First-principles data

- monoclinic NbTaScLuO₈ (P2): GGA-PBEsol electron effective mass 2.62 m0
- orthorhombic ZrTiSrBaO₆ (Pmmm): GGA-PBEsol (remark: without LO-TO splitting) highest optical phonon frequency at Γ 783 cm^-1